Computed values

Task: estimate the r2SCAN+rVV10 result for ReLiO2F4 [P-421m].
Answer: volume 12 Å³/atom

Q: What does DFT (PBEsol) give for H at an interstitial site (H_{i}) in RhNi2Si6 [Immm]?
A: The binding energy of one added H atom is -1.28 eV, the volume that one added H atom takes up is 3.6 Å³ and the change of the cell's net moment with one H atom added is 0.00 μB.

Task: estimate the r2SCAN meta-GGA result for the (011) surface of Ce2TaC2 [Immm].
Answer: work function 2.0 eV

Q: What does r2SCAN meta-GGA give for Ir4Cu8Te7I8 [P3m1]?
A: The volume is 28 Å³/atom.

Q: What does HSE06 hybrid DFT give for Al4Ga2O9 [C2/m]?
A: The energy of formation is -2.7 eV/atom.

Task: estimate the HSE06 hybrid DFT result for GaSiAsSe [R3m].
Answer: calculated band gap 1.7 eV

Q: What does r2SCAN+U give for V7SiO20 [P-1]?
A: The density is 3.03 g/cm³ and the energy above competing phases is 76 meV/atom.

Q: What does r2SCAN meta-GGA give for PdBaSi [P213]?
A: The shear modulus is 27 GPa and the Young's modulus is 70 GPa.